Simulation summary

formula & symmetry & case & method & shortest Mg–C separation, defect charge +1 [Å] & magnesium displacement from the lattice site in the +1 charge state [Å] & shortest Mg–C separation, defect charge 0 [Å] & magnesium displacement from the lattice site in the 0 charge state [Å] & shortest Mg–C separation, defect charge -1 [Å] & magnesium displacement from the lattice site in the -1 charge state [Å] \\
\hline
3C-silicon carbide & F$\bar{4}$3m & magnesium incorporated on the silicon sublattice (MgSi) & DD-RSH-CAM & 2.13 & 0.00 & 2.04 & 0.02 & 2.06 & 0.03 \\